First-principles data

[HISS] LaNiO3 (space group Imma), neutral Li interstitial, 40-atom cell: total spin magnetic moment of the cell = 9 μ_B, maximum spin magnetic moment on a single atom = 1.421 μ_B
[r²SCAN+D3(BJ)] NiV2Se6 (space group C2/m), 2D sheet, 1 layer: average distance from each atom to its closest neighbor = 2.389 Å, height difference Δz between the highest and lowest atoms = 3.658 Å, lattice constant a = 3.218 Å, b-axis length = 17.96 Å
[HSE06] Be2SeTe (space group P-4m2), neutral vacant Se site, 32-atom cell: calculated width of the largest electronic gap close to EF = 2.042 eV, calculated gap between the highest occupied and lowest unoccupied levels = 2.042 eV
[PBEsol] Ir5Au (space group P2/m): density of states within about 0.4 eV of the Fermi energy = 1.208 states/eV per atom
[r²SCAN+D3(BJ)] MgCd4Hg3S8 (space group P3m1), Hg-site Sb (site 3 of 3), 1 in 9: ΔE_sub = 1.61 eV
[PET-OMat-S (machine-learned potential)] Nb2Co5Ir (space group I4/mmm): formation energy per atom = -0.22 eV/atom
[MACE-MPA-0 (machine-learned potential)] MgBe2N2 (space group P-3m1), (10-11) surface plane, 6.8 Å film: surface energy σ = 1.39 J m-2
[HSE06] Pd3Ni (space group I4/mmm), (100) surface plane, 3.8 Å film (remark: doubtful: the cells may be in different spin or electronic states, so their differences needn't come from the stated change): total magnetic moment per atom = 0.51 Bohr magnetons per atom
[r²SCAN+SOC] SrMg2InGe (space group I4mm): density of states within about 0.4 eV of the Fermi energy = 0.253 states/eV per atom
[PBEsol] Nb6WCN6 (space group P3m1): elastic modulus C33 = 822.2 GPa, elastic modulus C44 = 238.3 GPa, Poisson's ratio (Voigt–Reuss–Hill average) = 0.224
[PBEsol] SrCaCu2As2 (space group P-3m1), As-site Te, 1 in 8: ΔE_sub = 0.48 eV
[r²SCAN+D4] BaMgO2 (space group P4/nmm), (100) surface plane, 11.8 Å film: valence band maximum below the vacuum level = 4.18 eV
[PBEsol] Y5Bi4Se (space group I4/m), neutral vacant Y site (next to 4 Bi and 2 Se), 30-atom cell: density of states within about 0.4 eV of the Fermi energy = 0.245 states/eV per atom
[mBEEF] NiTi (space group Pnma), (010) surface plane, 6.1 Å film: E_vac − EF = 4.34 eV
[r²SCAN+rVV10] Mn4Co3Ni (space group I4/mmm), (100) surface plane, 6.0 Å film: E_vac − EF = 4.49 eV
[r²SCAN+D3(BJ)] V2MoSe6 (space group C2/m), sheet, 2 layers: average distance from each atom to its closest neighbor = 2.429 Å, height difference Δz between the highest and lowest atoms = 9.771 Å, average interlayer spacing = 6.343 Å
[PBEsol] HfOsP (space group P31m), P-site S (next to 6 Hf and 3 Os), 1 in 9: density of states within about 0.4 eV of the Fermi energy = 0.432 states/eV per atom
[PBEsol] Pt2Cu (space group Cmcm), (001) surface plane, 9.7 Å film: surface energy σ = 2.24 J m-2
[PBEsol] SrPtAs (space group P-6m2), (11-20) surface, 10.6 Å film: density of states within about 0.2 eV of the Fermi energy = 0.466 states/eV per atom
[r²SCAN] Sc2ZrN3 (space group Immm): formation energy per atom = -2.16 eV/atom
[LDA] Cu2ZnSnS4 (space group I-42m), Cu-site Re, 1 in 8 (remark: doubtful): total spin magnetic moment of the cell = 0.457 μ_B, maximum spin magnetic moment on a single atom = 0.181 μ_B
[r²SCAN+D3(BJ)] MgZnSSe (space group Cm), Zn-site Cu (next to 1 S and 3 Se), 1 in 8: total spin magnetic moment of the cell = 1 μ_B, maximum spin magnetic moment on a single atom = 0.366 μ_B
[PBEsol+DMFT] FeB (space group Cmcm), Fe-site Zr, 1 in 12: largest paramagnetic-state d-shell local moment at long times = 0.849 μ_B, max. d-shell μ_inst = 1.860 μ_B
[HSE06] Ba2PdPH (space group P21/m), (010) surface plane, 8.8 Å film: valence band maximum below the vacuum level = 2.85 eV